Ga4BAs3Sb2 (No. 160) | PET-OMat-S (machine-learned potential) | bulk modulus B0 56 GPa
Nb7Pt (No. 139) | LDA | N(E) within ~0.2 eV of EF 0.819 states/eV per atom
AgRhS2 (P-3m1) | r²SCANh | theoretical direct band gap 1.204 eV
RbK2TeH (No. 123) | LMBJ | harmonic average of the effective mass of holes over crystal directions 1.234 m0
Cd3ZnS3Te (No. 6), +1% isotropic strain within the (010) plane | LDA | volume per atom 25.3 Å³ per atom
ThCr2Si2-type GdIr2Si2, -2% isotropic strain within the (001) plane | MGGAC | magnetization M 0.00 Bohr magnetons per atom
alpha-Mg2C3, -2.4% isotropic strain within the (001) plane | vdW-DF | theoretical band gap 1.95 eV
CaMgTl2 (No. 225) | PBEsol | Hill-averaged shear modulus GH 21.56 GPa | VRH Young's modulus 54.85 GPa | single-crystal elastic constant C11 71.84 GPa | single-crystal elastic constant C12 24.22 GPa | single-crystal elastic constant C44 20.18 GPa | Voigt-Reuss-Hill Poisson ratio ν_VRH 0.272